DFT results

| formula | symmetry | case | theory | remark | result |
|---|---|---|---|---|---|
| Hf2Ta3 | - | (001) surface slab, ~9 Å thick ({433} of the parent cubic lattice), outermost Hf replaced by Zr | HSE06 hybrid DFT | - | average DOS within approximately ±0.2 eV of the Fermi level 0.761 states/eV per atom |
| tetragonal YC2 | #139 | germanium dopant on a carbon site (GeC), 1 out of 16 | HSE06 hybrid DFT | - | average DOS within approximately ±0.4 eV of the Fermi level 0.227 states/eV per atom |
| Ba3SrIn4P4 | I4mm | - | PET-MAD-S 1.6 (machine-learned potential) | - | compression modulus 34 GPa |
| SrPdAl3 | I4mm | (100) surface, 10.8 Å film | optB86b-vdW | - | work function 3.9 eV |
| NbCuSn | Pnma | - | DFT (PBEsol) | - | Debye temperature (elastic) 337.3 K |
| HgZn6Te7 | #1 | neutral tellurium vacancy (VTe) (site 5 of 7), vs. pure elements, 28 atoms/cell | r2SCAN meta-GGA | - | ΔEf 3.3 eV |
| Sc7Rh2Se2 | #44 | (010)-oriented surface, 7.0 Å thin film | HSE06 hybrid DFT | - | average DOS within approximately ±0.2 eV of the Fermi level 0.712 states/eV per atom |
| Ag2CuAl2 | #160 | (11-20)-oriented surface, 8.6 Å thin film | r2SCAN+rVV10 | - | work function 4.2 eV |
| MgPt3 | I4/mmm | neutral Mg vacancy, 32-atom cell | MS0 | - | average DOS within approximately ±0.4 eV of the Fermi level 0.695 states/eV per atom |
| RhPt2Cu8 | #12 | neutral carbon in an interstitial position (C_i), vs. pure elements, 33 atoms/cell | HSE06 hybrid DFT | doubtful: it includes the strain energy of another functional's geometry | ΔEf 2.3 eV |
| Cd7ZnSeTe7 | Cm | S substituting for Te (site 3 of 7), 1 in 21 | r2SCAN meta-GGA | - | ΔE_sub -0.4 eV |
| CaCuIn | #189 | - | PET-OMat-S (machine-learned potential) | without LO-TO splitting | maximum zone-center phonon frequency (no LO-TO splitting) 174 cm-1 |
| TiVC | #119 | (100)-oriented surface, 4.1 Å thin film | WC | - | work function 3.4 eV |
| Pt2NiAgAl6 | #156 | (11-20)-oriented surface, 4.2 Å thin film | SOGGA | doubtful: it includes the strain energy of another functional's geometry | E_surf 1.6 J m⁻² |
| LaScTiIr2 | #119 | (100)-oriented surface, 8.5 Å thin film | r2SCAN meta-GGA | - | theoretical electronic band gap 0.0 eV |
| HfPdAs | P-62m | (10-10) surface, 23.0 Å film | r2SCAN+SOC | - | work function 3.9 eV |
| La3MnGa3Ge2 | #189 | - | HSE06 hybrid DFT | not the ground state | net spin moment 0.4 Bohr magnetons per atom |
| Ba2HfSe4 | P21/m | Zr substituting for Hf, 1 in 4 | SOGGA11 | doubtful: it includes the strain energy of another functional's geometry | ΔE_sub 0.0 eV |
| In2Al3P2As3 | #44 | - | r2SCAN+D4 | - | hole effective mass (harmonic mean over directions) 0.263 m_0 |
| MnNiGe | #62 | (001)-oriented surface, 14.0 Å thin film | HSE06 hybrid DFT | - | work function 4.4 eV |
| VNiGa | #107 | (110)-oriented surface, 15.1 Å thin film | r2SCAN meta-GGA | - | average DOS within approximately ±0.2 eV of the Fermi level 0.805 states/eV per atom |
| Sr4In2Ga | - | (10-11) surface slab, roughly 14 angstroms thick, using the ordered phase's crystallographic axes, outermost strontium atoms replaced by barium | HSE06 hybrid DFT | - | average DOS within approximately ±0.2 eV of the Fermi level 0.790 states/eV per atom |
| SrMg6In6 | #12 | neutral indium-on-magnesium antisite (InMg) (site 2 of 2), vs. pure elements, 26 atoms/cell | r2SCAN meta-GGA | - | ΔEf 0.1 eV |
| Ca3Pd8Au | Cm | neutral Ca vacancy (next to 3 Au, 1 Ca and 12 Pd), 36-atom cell | r2SCAN+SOC | - | average DOS within approximately ±0.4 eV of the Fermi level 0.551 states/eV per atom |
| NaAgGa2S4 | I-4 | neutral Ag-on-Ga antisite (site 1 of 2), 32-atom cell | DFT (PBEsol) | - | M_tot per cell 1.924 μB; largest atomic spin magnetic moment 0.247 μB |
| SnSi7 | #10 | arsenic dopant on a silicon site (AsSi) (site 5 of 7), 1 out of 28 | mBEEF | - | theoretical energy of the lowest unoccupied state relative to the highest occupied state 0.000 eV |
| Y5AuSe4 | #87 | (100)-oriented surface, 4.5 Å thin film | HSE06 hybrid DFT | - | work function 2.8 eV |
| ZrReSe4 | - | indium dopant on a rhenium site (InRe) in a sheet, 1 out of 6 | r2SCAN meta-GGA | - | ΔE_sub -0.4 eV |
| Bi2Sb4SeTe8 | - | neutral tellurium-on-bismuth antisite (TeBi) (next to 2 Se and 4 Te) in a sheet, 30-atom supercell | r2SCAN meta-GGA | - | distance between the outermost atomic planes 7.535 angstrom; average nearest-neighbor outward relaxation at the defect site 0.033 angstrom; largest atomic shift in the host crystal 0.499 angstrom |
| Heusler FeCo2Ga | - | gold dopant on a cobalt site (AuCo), 1 out of 16 | PBEsol+DMFT | - | maximum PM-phase persistent d-shell moment 2.603 μB; largest unscreened (instantaneous) d-shell local moment 2.798 μB |
| BaAgSeF | #129 | (100)-oriented surface, 8.6 Å thin film | DFT (PBEsol) | - | ionization potential (IP) 3.8 eV |
| Ir3Pt | #166 | (11-20)-oriented surface, 6.8 Å thin film | r2SCAN meta-GGA | - | average nearest-neighbor distance ⟨dNN⟩ 2.602 angstrom; film thickness measured between the outermost atomic centers 5.398 angstrom; minimum nearest-neighbour distance 2.574 angstrom |